First-principles data

* Y₂Mn₃CoSi₄ (yttrium manganese cobalt silicide) (P-4m2, tetragonal): r2SCAN density of electronic states g(E) within roughly 0.2 eV on either side of the Fermi level 0.371 states/eV per atom, spin polarisation of the electronic states near the Fermi level -4.90 %, highest spin moment of any atom 3.007 Bohr magnetons
* intermetallic Rh₃Ni₃Ru₂Al₈ (P4/mmm, tetragonal), P4/mmm ordering, 67% unlike pairs: r²SCAN+rVV10 V/N 12.6 Å³ per atom